HfB2 (space group P6/mmm), F migration by the interstitial mechanism, at the highest saddle for diffusion within the (001) plane, F next to 2 Hf and 4 B; r2SCAN meta-GGA; energy ħω of the lower of the two F modes transverse to the diffusion path (frozen lattice): 42 meV; higher vibrational energy ħω of F perpendicular to the migration path (host atoms fixed): 103 meV
amorphous HfO2 with 6.7 OH per nm², then modified (OH replaced by F: 6.7 per nm²), recoil ejection of HfF4 from the surface, kick along the outward normal to the group HfF4 as a whole with ligands that it shared with its neighbours, which has 2 Hf-O and 3 F-Hf bonds to the surface and whose Hf lies 1.90 Å below the highest atom, 1.19 nm² cell at 0 K; r2SCAN molecular dynamics (remark: not checked against measurements; a learned potential made the glass); residual outward E_trans of escaped HfF₄ (est., E_recoil = 18.44 eV): 7.03 eV